Calculated properties

HfSiO4 [I41/amd], P on Si's site next to a vacancy of Si, charge -3, C1 symmetry by HSE06 at r²SCAN's lattice (remark: the structure may be metastable in r2SCAN) => average distance between the defect P atom and 4 neighboring O atoms 1.532 Å